Q: What does r2SCAN give for LiGdSe2 [R-3m]?
A: The mean Bader charge (Li) is 0.91 e, the mean Bader charge (Gd) is 1.86 e and the mean Bader charge (Se) is -1.38 e.

Q: What does r2SCAN give for Ta₂AlB [P6₃/mmc, #194]?
A: The mean Bader charge (Ta) is 1.01 e, the mean Bader charge (Al) is -0.25 e and the mean Bader charge (B) is -1.77 e.